Computed values

* Rh (001)/SiO$_{2}$ (001) (α-cristobalite type): r2SCAN+rVV10 interfacial spacing d 1.52 Å
* substitutional In impurity (Ge or Si site) at the Si$_{0.5}$Ge$_{0.5}$-on-Si(001) interface, 1.69×10¹⁴/cm²: HSE06 (remark: the alloy is an ordered stand-in) energy with respect to the main interfacial site when replacing Si in the silicon interior 0.32 eV, relative energy (Ge site in the 2nd atomic layer of Si$_{0.5}$Ge$_{0.5}$ vs. main interface site) 0.08 eV, relative energy (Si site in the 2nd atomic layer of Si$_{0.5}$Ge$_{0.5}$ vs. main interface site) 0.00 eV, E$_{rel}$ (Si site, Si$_{0.5}$Ge$_{0.5}$ interior, main interface site = 0) -0.06 eV
* BiSc$_{0.75}$In$_{0.25}$O$_{3}$–Sr$_{0.5}$Pb$_{0.5}$SnO$_{3}$ heterointerface, strained to BiSc$_{0.75}$In$_{0.25}$O$_{3}$ (001): a dielectric-dependent hybrid+SOC (remark: this method failed a lab check: barrier for electrons) conduction band discontinuity ΔE$_{c}$ (positive if higher in Sr$_{0.5}$Pb$_{0.5}$SnO$_{3}$) -0.489 eV
* I-42m Cu2CdGeTe4(001) on F-43m HfPdSn(100): r2SCAN+rVV10 with HSE06 band edges valence band discontinuity ΔE$_{v}$ (positive if higher in Cu$_{2}$CdGeTe$_{4}$) -0.08 eV, conduction band discontinuity ΔE$_{c}$ (positive if higher in Cu$_{2}$CdGeTe$_{4}$) -0.14 eV
* vacancy-ordered double perovskite Cs$_{2}$ZrCl$_{6}$ (110) grown on cubic ZnTe (110): r2SCAN+rVV10 work of interfacial separation 0.11 J/m2, shortest nearest-neighbour distance across the interface 3.58 Å, interface dipole -0.02 eV
* orthorhombic AlInN$_{2}$ (110) [wurtzite (10-10)]/rhombohedral TlErS$_{2}$ (0001) stack: r2SCAN+rVV10 with HSE06 band edges (remark: 4f levels left out) valence band discontinuity ΔE$_{v}$ (positive if higher in AlInN$_{2}$) -1.73 eV, conduction band discontinuity ΔE$_{c}$ (positive if higher in AlInN$_{2}$) -1.03 eV
* TiRe on a c-BN (001) substrate: r2SCAN with HSE06 band edges (remark: this method failed its lab check) n-type SBH 3.41 eV, p-type SBH 2.37 eV
* face-centered cubic Al (100) grown on cubic MgPd (100): r2SCAN+rVV10 work of interfacial separation 3.48 J/m2, shortest nearest-neighbour distance across the interface 2.36 Å, contact potential difference Φ(Al) − Φ(MgPd) -0.22 eV